Calculated properties

* otherwise hydrogen-terminated diamond(110), reaction SiH2(g) → SiH2* (addition to dangling bonds; one Si atom bonds to the bare site) at a bare C atom, neighbouring C site occupied by H, cell area 1.07 nm²: ωB97M-V//r2SCAN+rVV10 (remark: not checked against measurements; a structure isn't fully relaxed) E(product) − E(separated reactants) -2.18 eV
* SnO₂ in the amorphous state, reaction Sn-O + H2O → Sn-OH + H-O of one molecule with one Sn-O bond, unreacted host alone, one representative scissile bond (2.22 Å), target Sn centre bound to 7 O, leaving-group O bound to 3 Sn at 113° and 139° to the scissile bond: r2SCAN+rVV10 (remark: a learned potential made the glass) attacked-Sn Bader charge 2.58 e, q_Bader(leaving O) -1.29 e